At the r2SCAN level, CuPdAsO6 (P-31c) shows a volume per atom of 9.9 A^3/atom.

At the r2SCAN+U shifted to the HSE06 gap level, Ca2CoIrO6 (P21/c) shows a theoretical onset–gap separation (E_onset − E_gap) of 0.04 eV, a threshold energy for direct absorption of 10 per micrometer of 1.63 eV, a direct optical absorption coefficient α at λ = 589 nm of 40 per μm and a maximum theoretical PV efficiency for a 0.5-micrometer-thick absorber (direct absorption only) of 30.6 %.

At the r2SCAN level, Ti5NbN6 (C2/m) shows a plasma frequency ωp of 6.74 eV, an rms electron group velocity at EF of 6.27 ×10⁵ m/s, a product of electrical resistivity ρ and carrier mean free path λ of 7.11 ×10⁻¹⁶ Ω m², a smallest intraband plasma frequency of 6.58 eV, a plasma frequency along the direction where it is highest of 6.89 eV and a resistivity × MFP along the best axis of 6.84 ×10⁻¹⁶ Ω m².

At the r2SCAN level, YScZr2Sb2 (I4mm) shows an average interband ε₂ between 800 and 2500 nm of 27.

According to r2SCAN, Sr2NiPdP2 (P-6m2) has a resistivity × MFP, worst axis of 434 ×10⁻¹⁶ Ω m² and a transport spin polarisation of -3 %.

According to r2SCAN, CsAgInF6 (Imma) has an avg. Bader charge (Cs) of 0.95 e, an avg. Bader charge (Ag) of 1.30 e, an avg. Bader charge (In) of 2.19 e and an avg. Bader charge (F) of -0.74 e.

According to r2SCAN+rVV10, Mn2Ga2Se5 (P-3m1) has a volume per atom of 22.9 A^3/atom.

At the r2SCAN level, NaZr2F8 (C2/m) shows a Zr 4d contribution to N(EF) in states per eV per Zr atom of 1.39 and a F 2p contribution to N(EF) in states per eV per F atom of 0.040.

At the r2SCAN level, RhPt3 (Cmmm) shows an electric field gradient (EFG) Vzz at rhodium nuclei of 1.25 ×10²¹ V/m² and an asymmetry parameter η of the Rh EFG tensor of 0.44.

At the r2SCAN level, Y2SnC (R-3m) shows a lightness (L*) of 75, a CIE 1976 a* coordinate of -2, a CIELAB yellow-blue coordinate b* of 6 and a C* value in CIELAB color space of 6.

At the r2SCAN+U+rVV10 level, TlMnBr3 (Pnma) shows a per-atom electron population of the occupied Tl(6s) states of 1.9, an occupied Tl 6s band center relative to the valence band maximum of -3.62 eV, a per-atom electron population of the occupied Tl(6p) states of 0.9, a per-atom electron population of the occupied Mn(3d) states of 5.2, an occupied Mn 3d band center relative to the valence band maximum of -3.42 eV and a per-atom electron population of the occupied Br(4p) states of 5.5.

According to r2SCAN, CaMg2Ag2Sn2 (R-3m) has an abs. cross section per particle volume (small sphere in water, 400–700 nm) of 10 μm²/μm³ and an abs. cross section per particle volume (small sphere in water, 700–1350 nm) of 4.7 μm²/μm³.